* Rh2Pd2SbAs in #99, uniaxially strained by -2% along [110]: hybrid DFT (HSE06) density of states within about 0.2 eV of the Fermi energy 0.120 states/eV per atom
* CsK3S2 (cesium potassium sulfide) in #69: MACE-MPA-0 (machine-learned potential) bulk elastic modulus 16 GPa